Simulation summary

transition-state theory on ωB97M-V//r2SCAN+rVV10 run on a-SiO2 with a surface OH coverage of 4.1 per nm², reaction O-H* + HfCp(NMe2)3 → O-Hf(C5H5)(NMe2)2* + HNMe2 (HfCp(NMe2)3 = (cyclopentadienyl)tris(dimethylamido)hafnium) at a full inhibitor layer of butyltrihydroxysilane (bound by Si(nBu)(OH)3 + H* → SiC4H11O2* + H2O; 2.8 per nm²), less one molecule per cell,, surface cell area 1.45 nm², p = 10 Pa (remark: not checked against measurements; one patch of a glass that a learned potential made; the slab has a lower form; with estimated vibrations) finished: base-10 logarithm of the per-site net rate in s⁻¹ at 150 °C, assuming no competing reactions = 4.1, base-10 logarithm of the per-site net rate in s⁻¹ at 250 °C, assuming no competing reactions = 4.1, base-10 logarithm of the per-site net rate in s⁻¹ at 350 °C, assuming no competing reactions = 3.9